Simulation summary

RPBE on rev-vdW-DF2 geometries run on one Mg atom on free-standing monolayer 1H-TaS2 with two S vacancies, one in each face and as close as they can be (remark: not checked against measurements) finished: out-of-plane migration barrier through the layer from the landing site = 2.13 eV
r2SCAN+rVV10 run on AlN(10-10) with NH2 on every surface Al and H on every surface N, one per atom, reaction N-H* + Hf(NMe2)4 → N-Hf(NMe2)3* + HNMe2 (first ligand exchange), 0.93 nm² cell finished: change in the pre-reaction adsorption energy on including ZPE = 0.03 eV, zero-point correction to ΔE_rxn, from the separated reactants to the separated products = 0.04 eV
TASK on r2SCAN geometries run on 4H-SiC (P63mc) with Bi on 2.78% of the C sites (1.3×10²¹ cm⁻³), periodic array of neutral dopants, site beside 4 Si (hexagonal), at the undoped r2SCAN lattice, site symmetry 3m, no spin-orbit coupling (remark: not checked against measurements; another form is close in energy, and other methods may prefer it; the valence band edge is ill-defined) finished: calculated mean energy of the lowest minority-spin impurity band in the gap (above the valence band edge) = 0.30 eV, calculated bottom of the lowest minority-spin impurity band in the gap (above the valence band edge) = 0.04 eV, calculated top of the lowest minority-spin impurity band in the gap (above the valence band edge) = 1.02 eV, electron occupation of the lowest spin-down (minority) impurity band in the gap = 100 %, share on Bi of the lowest minority-spin impurity band in the gap = 29 %, percentage of the lowest-energy minority-spin dopant-induced gap band residing on atoms next to bismuth = 14 %
rev-vdW-DF2 run on OH-terminated α-cristobalite SiO2(101) with 4.9 single Si-OH groups per nm², band of the O-H stretch of weakly hydrogen-bonded OH bonded to Si (one mode per cell) at the reacting site before the step O-H* + GaMe3 → O-GaMe2* + CH4, 1.6 nm² cell (remark: such values missed their lab check in r2SCAN+rVV10) finished: harmonic vibrational frequency = 3540 1/cm
LAK on r2SCAN geometries run on amorphous indium gallium oxide with an atomic In:Ga ratio of 1:1, H atom (of a hydroxyl; nearest O at 0.981 and 1.78 Å; its O has In at 2.18 Å (which has 6 O), In at 2.19 Å (6 O)) at interstitial H (charge +1; as a hydroxyl; nearest metals In at 2.7 Å, In at 2.7 Å, In at 2.7 Å, Ga at 3.0 Å and In at 3.3 Å) (remark: such values missed their lab check, which had only other elements; a learned potential made the glass) finished: C_Q (e²qQ/h) of ²H = 0.245 MHz, EFG asymmetry parameter η = 0.01
transition-state theory on HSE06-D3(BJ)//r2SCAN+rVV10 run on Si(100)-(2×1), with one Cl on each dimer atom, etch step H(g) → H (on its neighbour Si), with the surface's Si-Si parted (the first reaction of H• near the Si-Si back bond of (*Si)2(*SiCl)SiCl), 1.18 nm² cell (remark: this method missed its lab check on barriers; a lower path may exist; another bond may react more easily; semilocal DFT tends to lower or remove radicals' barriers; the saddle may be that of another motion) finished: log10 of the rate of passing over the activation barrier in s⁻¹ per available site, gas reactant at 1 Torr, 25 °C = 4.4, log10 of the rate of passing over the activation barrier in s⁻¹ per available site, gas reactant at 1 Torr, 250 °C = 4.8, log10 of the rate of passing over the activation barrier in s⁻¹ per available site, gas reactant at 1 Torr, 600 °C = 5.0
r2SCAN+rVV10//rev-vdW-DF2 run on surface reaction O2(ad) → 2 O(ad) on Ru(0001) with coadsorbed C2H5 (5.9 nm⁻²), 1.02 nm² cell (remark: the same calculation in rev-vdW-DF2 missed its lab check on clean surfaces' barriers; no saddle was found on the path; the top lies below the separated reactants or products) finished: height of the proposed path's energy maximum above the individually adsorbed products = 4.20 eV
ωB97M-V//PBE0-D3(BJ) run on gas-phase reaction YBr2 → YBr + Br (remark: not checked against measurements) finished: bond-breaking enthalpy at 298 K = 403.7 kJ/mol, Gibbs energy change on reaction at 298 K and 1 bar = 374 kJ/mol, Gibbs energy change on reaction at 500 K and 1 bar = 353 kJ/mol, Gibbs energy change on reaction at 700 K and 1 bar = 331 kJ/mol
r2SCAN + T-matrix and Boltzmann transport run on sapphire (aluminum(III) oxide), Ge_Al, charge -1, no free-carrier scattering, 1e20 defects/cm³ (remark: this method missed its lab check on dopants that give free carriers; the defect's scattering is probably a little low) finished: mean defect-induced phonon scattering rate at 2 THz = 0.99 ns⁻¹, mean defect-induced phonon scattering rate at 3 THz = 9.1 ns⁻¹, mean defect-induced phonon scattering rate at 4 THz = 180 ns⁻¹, mean defect-induced phonon scattering rate at 6 THz = 130 ns⁻¹, mean defect-induced phonon scattering rate at 8 THz = 150 ns⁻¹, mean defect-induced phonon scattering rate at 12 THz = 190 ns⁻¹
HSE06 + transition-state theory with a kT/h prefactor run on Si DB with Si_2O backbonding near the interface of HfO2/SiO2/Si(001), 0.5 Å into the Si from interface 4, the lower (001) face of Si against SiO2, total charge 0, reaction: Si-H + H2S → Si-SH + H2 (remark: one path at one site in one model; not checked against measurements) finished: order of magnitude, log10(k/s⁻¹), of the forward rate with zero-point vibrational energy correction at 125 °C = -6.8, order of magnitude, log10(k/s⁻¹), of the forward rate with zero-point vibrational energy correction at 400 °C = 1.5
LC-ωPBE-D3(BJ)/SMD//B3LYP-D4 with no outer waters run on aqueous conversion of [Sc(C2H6O7P2)(H2O)5]⁺ (capped trigonal prismatic, singlet, ligand bound by 2 phosphoryl O, protonated at alcohol O and phosphoryl O ×2) to [Sc(C2H6O7P2)(H2O)4]⁺ (octahedral, singlet, ligand bound by 2 phosphoryl O, protonated at alcohol O and phosphoryl O ×2), balanced by liquid water; ligand, in any protonation state: 1-hydroxyethane-1,1-diphosphonate (remark: not checked against measurements) finished: ΔG° at 25 °C = -8.3 kJ/mol
HISS run on single F-for-O substitution in an amorphous InGaZnO4 model obtained by cooling at 270 K ps⁻¹, mean over sites (remark: a learned potential made the glass; not checked against measurements; some of its traps are shallow in r2SCAN, and may ionise in a larger cell) finished: (1−/1+) thermodynamic transition level below the conduction band edge = -0.34 eV
ωB97M-V//ωB97X-D3(BJ) run on the gas-phase dissociation Zn(CH2tBu)Cl⁺ → Zn(CH2tBu) + Cl⁺ (remark: not checked against measurements) finished: ΔE of dissociation at 0 K = 8.42 eV
DFT-r2SCAN run on Ga2O3 (amorphous), Ga atom (bonded to 4 O; 2.99 Å from the defect) at an O vacancy (charge +2; the missing O was bonded to 3 Ga; nearest metals Ga at 2.6 Å, Ga at 2.8 Å, Ga at 2.8 Å, Ga at 3.0 Å and Ga at 3.2 Å) (remark: such values missed their lab check; a learned potential made the glass) finished: NQCC C_Q for Ga-71 = -27.7 MHz, EFG asymmetry parameter η = 0.24
DFT-HSE06 run on 4H-carborundum (P63mc), Mg_i, with the pure elements as reservoirs (remark: a lower state may be missing; not checked against measurements) finished: defect formation energy at mid-gap = 5.28 eV, equilibrium charge state for a mid-gap Fermi level = 2 e, formation energy in the +2 charge state with the Fermi level at the valence band maximum = 2.15 eV
one-shot HSE06 on r2SCAN+rVV10 orbitals and geometries run on a free-standing (100) film of 12 cation layers cut from tetragonal (P42/nmc) ZrO2, indexed on a 3.6 × 3.6 × 5.2 Å cell, bare (remark: not checked against measurements; the k-mesh can miss a band edge) finished: χ (bulk CBM, two-surface average) = 1.15 eV